Calculated properties

Crystal; Symmetry; Case; Functional; Remark; Result
monoclinic (P21/c) Hf0.5Zr0.5O2 with Mn on 3.12% of the cation sites and compensating vacancies on 1.56% of the O sites; -; stress-free, one quasi-random Zr16Hf15MnO63 cell; r2SCAN meta-GGA; not checked against measurements; one third of the trace of the optical dielectric tensor 4.68
gas-phase reaction SiCl3(NSi2H6) → SiCl3 + NSi2H6; -; NSi2H6: disilylamido; CCSD(T)//PBE0-D3(BJ); not checked against measurements; enthalpy of bond dissociation at 298 K 490.4 kJ mol⁻¹
a single Cu adatom on Si(111), with one H on each top Si atom; -; -; DFT (PBEsol); "the same calculation in r2SCAN+rVV10 missed its lab check on barriers; the adatom is metastable, as it's lower once it enters or rearranges the surface"; hopping barrier along the easiest diffusion direction 0.135 eV
a 3-atom W cluster on bare CoSi2(111), ending in a Si-Co-Si trilayer; -; lowest form found, unreacted with the surface; r²SCAN+rVV10; "this method missed its lab check; rests on an intact structure that is metastable against reacting with the surface"; "island binding energy per atom with respect to well-separated adatoms (> 0 if bound) -0.94 eV; binding energy of one atom to the rest of the adsorbed cluster, relative to an isolated adatom (positive if bound) -0.47 eV; energy per metal atom referenced to the bulk phase of the metal 1.56 eV; average binding energy per atom of the supported cluster, free-atom reference (positive = bound) 6.79 eV"
hexagonal SnZnLa; P6_3/mmc, no. 194; r²SCAN geometry; PBEsol + Boltzmann transport with a constant relaxation time; "the same calculation in r2SCAN missed its lab check on Hall coefficients for a constant mean free path; the mean Hall coefficient's sign depends on the scattering that is assumed"; "ordinary RH (B ∥ a, B → 0, 295 K) -0.157 ×10⁻¹⁰ m³/C; ordinary weak-field Hall coefficient at 295 K with the field along the c axis (negative for electron-like carriers) 18.8 ×10⁻¹⁰ m³/C; direction-averaged ordinary low-field Hall coefficient RH at 295 K (negative for electrons) 6.16 ×10⁻¹⁰ m³/C"
2H-MoS2; -; Ni substitutional on Mo, under the most favourable growth conditions for the dopant, Δμ_Ni = -0.71 eV and Δμ_Mo = -2.27 eV relative to the elemental phases; r²SCAN+rVV10 with HSE06 band edges; "a lower state may be missing; not checked against measurements"; "E_form at the VBM (q = -1) 3.75 eV; E_form at the VBM (q = -2) 5.00 eV; formation energy with the Fermi level at midgap 3.02 eV"
interstitial H in amorphous In-Ga-Zn-O with an In:Ga:Zn atomic ratio of 10:1:1; -; in charge state +1, bonded as H–O(In)2 with O–In distances 2.08, 2.13 Å, next O 1.91 Å from H; r2SCAN meta-GGA; "a learned potential made the glass; this method's wavenumbers just missed their lab check"; "ω(O-H), harmonic stretch 3635 1/cm; O-H bond length 0.970 Å; Bader charge on H 0.61 e"
clean TiN(100) surface; -; "tricarbonyl(trimethylenemethane)ruthenium adsorbed on a full inhibitor layer of benzotriazole (bound by benzotriazole → C6H4N3* + ½ H2; 5.0 per nm²), surface cell area 1.78 nm²"; transition-state theory on optB88-vdW//r²SCAN+rVV10; "not checked against measurements; with estimated vibrations"; log10 k_des (k_des in s⁻¹) for desorption of the intact molecule at 150 °C 12.9
isolated system of one neutral chromium atom and one neutral tellurium atom; -; state: lowest found, energy reference: free atoms; scalar-relativistic Hartree-Fock; not checked against measurements; "interatomic potential energy U(r) at r = 0.3 Å 7975.5 eV; interatomic potential energy U(r) at r = 0.35 Å 5390.4 eV; interatomic potential energy U(r) at r = 0.4 Å 3789.3 eV; interatomic potential energy U(r) at r = 0.45 Å 2749.8 eV; interatomic potential energy U(r) at r = 0.5 Å 2018.4 eV; interatomic potential energy U(r) at r = 0.6 Å 1096.4 eV"
hexagonal SiC; P6_3mc, no. 186; 4H polytype, [10-10] uniaxial tension, all other stress components zero; r2SCAN meta-GGA; -; minimum eigenvalue of the acoustic tensor at 15% tensile strain 99.8 GPa
gaseous HCOF; -; name: formyl fluoride; ωB97M-V//ωB97X-D3(BJ); the ion is at best metastable; "C 2p contribution to the orbital occupied by the extra electron at the optimized anion geometry 43 %; O 2p contribution to the orbital occupied by the extra electron at the optimized anion geometry 30 %; C 2s contribution to the orbital occupied by the extra electron at the optimized anion geometry 9 %; F 2p contribution to the orbital occupied by the extra electron at the optimized anion geometry 6 %; weight of the relaxed anion's excess-electron orbital outside the span of the occupied free-atom shells 8 %; root-mean-square radius of the excess electron's orbital at the optimized anion geometry 1.6 Å"
NH3 adsorbed on bare AlN(10-10); -; coverage 1.08 per nm², intact; rev-vdW-DF2//r²SCAN+rVV10; not checked against measurements; E_ads (negative for stable adsorption) -1.80 eV
transition state for formation of CH3B(CH3)SiH3 and SiH3CH3 from B(CH3)3 and Si2H6 by homogeneous vapor-phase silylation; -; reaction path with spin multiplicity 1; ωB97X-D3(BJ); -; "r(Si–C) for the bond being formed 2.03 Å; Mayer bond order of the developing silicon–carbon bond 0.70"
interstitial H in amorphous InGaZnO4 of low density (5.24 g/cm³); -; -; HSE06 hybrid DFT; "a learned potential made the glass; not checked against measurements; in r2SCAN it would probably ionise first at some sites; a larger cell would probably lower r2SCAN's barrier at some sites"; standard deviation over sites of the lowest single-hop barrier, charge -1, from H on metal to a hydroxyl 0.44 eV
step in which adsorbed CH2CC and adsorbed O react to give adsorbed CHCC and adsorbed OH on Mo(111); -; -; optB88-vdW//rev-vdW-DF2; not checked against measurements; reaction energy relative to isolated adsorbed species, without coadsorbate interactions 0.63 eV
clean Ge(001)-(2×1) surface with Si as the topmost atomic layer; -; "reaction Si2H6(g) → SiH3* + SiH3* (dissociative adsorption; the two halves go to the two atoms of one dimer) at whichever two nearby dimer atoms give the lowest path (bare Si and bare Si), 2.56 nm² supercell"; r²SCAN+rVV10; -; "ΔE_ZPE of the intrinsic activation barrier (adsorbed state → TS) -0.04 eV; ZPE(TS) − ZPE(separated reactants) -0.02 eV; ZPE contribution to the adsorption energy of the precursor state before reaction 0.02 eV; change in the product's energy relative to the separated reactants on including ZPE 0.05 eV"